Simulation summary

Compound & Symmetry & Method & Remark & Enthalpy of mixing ΔH_mix from the Imm2 end members Si₅Ge₃Sn₂ and Si₅C₃Sn₂ [meV atom⁻¹] \\
\hline
C₂GeSi₅Sn₂ & Imm2, orthorhombic & GGA-PBE & doubtful: it includes the strain energy of another functional's geometry & -38.54 \\